Simulation summary

MgBa₃GeN₄ (Pnna) by r²SCAN shifted to the HSE06 gap -> calculated onset above band gap 0.62 eV, onset of direct absorption at 10 per μm 3.33 eV, direct absorption at 589 nm 0.00 per μm, efficiency of an ideal solar cell 0.5 μm thick by direct absorption 4.5 %
Cu₃CoO₆H₆Cl₂ (C2/m) by r²SCAN+U -> electrons per atom (filled shells, Cu 3d) 9.2, band centre from the valence band top (filled shells, Cu 3d) -3.47 eV, electrons per atom (filled shells, Co 3d) 7.2, band centre from the valence band top (filled shells, Co 3d) -2.12 eV, electrons per atom (filled shells, O 2p) 5.1, band centre from the valence band top (filled shells, O 2p) -3.95 eV
B1 ThC by r²SCAN -> states at the Fermi level 0.40 per eV per atom
BiInPd₆Ba₂ (C2/m) by r²SCAN -> permittivity at 633 nm (ε1) 1.7, permittivity at 633 nm (ε2) 20
Al₂Ag₃Ca (P6/mmm) by r²SCAN -> width of hyperbolic range 0.00 eV, mean interband ε2 from 800 to 2500 nm 34
MnS2O6F2 (P-3) by HSE06 -> sizes of the largest moments within atomic spheres (Mn) 4.31 μB
PuB₃F₁₂ (P6₃/m) by r²SCAN -> nearest neighbours (B–F) 1.33 Å, nearest neighbours (Pu–F) 2.43 Å
Cu₂BaRb₂H₆ (C2/m) by r²SCAN -> hole mass (along b) 1.2 m_e, hole mass (at 9° from c) 9.7 m_e, hole mass (at 9° from the normal to the bc plane) 20 m_e
Mn2RhAu (Pmmm) by r²SCAN -> mean Bader basin volume (Mn) 11.0 Å³, mean Bader basin volume (Rh) 17.5 Å³, mean Bader basin volume (Au) 20.2 Å³
Al₃MnCa₃Si₂ (P6̄2m) by r²SCAN -> permittivity at 633 nm (ε1) 7.8, permittivity at 633 nm (ε2) 18
SbI2Cl (Imm2) by r²SCAN+rVV10 -> band centre from the valence band top (filled shells, Cl 3p) -2.92 eV
Pt₅Se₄ (P2₁/c) by r²SCAN -> interband ε2 (3 eV) 11, interband ε2 (5 eV) 9.1
CeKSe₄ (P4/nbm) by r²SCAN+rVV10 -> hole mass (in the ab plane) 20 m_e
LuTaO4 (I41/a) by r²SCAN -> formation energy -3.51 eV per atom
SrNiRuB2 (I-4m2) by r²SCAN -> colour CIELAB (L*) 72, colour CIELAB (a*) 3, colour CIELAB (b*) 7, colour CIELAB (C*) 8
Ti₂ZnBaO₆ (C2/c) by r²SCAN shifted to the HSE06 gap -> refractive index at 589 nm (at 26° from c) 1.89, refractive index at 589 nm (along b) 1.98, refractive index at 589 nm (at 51° from a) 1.98
IrNiSbO₆ (P4₂nm) by r²SCAN+U -> mean Bader charge (Ni) 1.42 e, mean Bader charge (Ir) 2.11 e, mean Bader charge (Sb) 3.03 e, mean Bader charge (O) -1.09 e
Cm2TeI2 (R-3m) by r²SCAN+rVV10 -> electrons per atom (filled shells, Cm 6d) 2.3, electrons per atom (filled shells, Cm 5f) 7.2, band centre from the Fermi level (filled shells, Cm 5f) -4.49 eV, electrons per atom (filled shells, Te 5s) 1.5, band centre from the Fermi level (filled shells, Te 5s) -12.86 eV, electrons per atom (filled shells, Te 5p) 4.2
Ga₄CuNiSc₂ (Amm2) by r²SCAN -> quadrupole coupling size (Cu) 13.6 MHz, highest NQR line (Cu) 6.81 MHz
Ni₂YLaGe₄ (Amm2) by r²SCAN -> calculated band gap 0.00 eV
Ru₅V₄Li (P4/mmm) by r²SCAN -> resistivity times mean free path along worst axis 46.3 ×10⁻¹⁶ Ω m², spin polarisation of current 2 %
Gd₂RbCsTe₄ (P6̄m2) by r²SCAN+rVV10 -> hole mass (in the ab plane) 0.50 m_e
VBiSr₂O₆ (Cmc2₁) by r²SCAN -> electrons per atom (filled shells, Bi 6s) 1.7, band centre from the valence band top (filled shells, Bi 6s) -8.04 eV, electrons per atom (filled shells, Bi 6p) 1.4, band centre from the valence band top (filled shells, Bi 6p) -3.01 eV, electrons per atom (filled shells, V 3d) 3.0, band centre from the valence band top (filled shells, V 3d) -3.65 eV
Ga2SnSe4 (Cccm) by r²SCAN+rVV10 -> distance to the next valence band 0.48 eV